Calculated properties

r²SCAN predicts that NbSi2O6 in C222 (remark: doubtful: it includes the strain energy of another functional's geometry) has an E_form of -2.7 eV/atom.

PBEsol predicts that FeCoB2 in Pmn2_1, no. 31 ((010)-plane biaxial strain: -1.5%) has a net spin moment of 0.3 μ_B/atom.

PET-OMat-S (machine-learned potential) gives MnCd3 in P4/mmm, no. 123 (remark: doubtful: it relaxed to a cell whose proportions differ from the given one's by over 8%) a Hill-averaged shear modulus G_H of 27.71 GPa, an E_Hill of 70.63 GPa, an elastic stiffness coefficient c11 of 64.94 GPa, an elastic stiffness coefficient c12 of 46.13 GPa, an elastic stiffness coefficient c13 of 45.40 GPa and an elastic stiffness coefficient c33 of 65.58 GPa.

PBE predicts that Sr2NCl in R-3m has an E_form of -1.4 eV/atom.

PBEsol predicts that Fe3Co4PtPd4 in Pmm2 (-2.25% biaxial strain in the (010) plane) has a density of states within about 0.4 eV of the Fermi energy of 0.856 states/eV per atom, an electron spin polarization in an energy window around E_F of -53.31 %, a largest local magnetic moment (spin contribution) of 2.958 μB, a total energy per atom referenced to zero strain of 12.06 meV per atom and an average of the two in-plane principal stresses (tension taken as positive) of -6.977 GPa.

rSCAN gives TaSbO5 in I4mm an electron effective mass of 0.94 m₀.

PBEsol predicts that PbSnSeTe in R3m, no. 160 (under 2 GPa) has a volumetric strain of -3.668 %.

PBEsol predicts that Cr3Hf2ZrN6 in Amm2, no. 38 has a theoretical energy gap of 0.0 eV.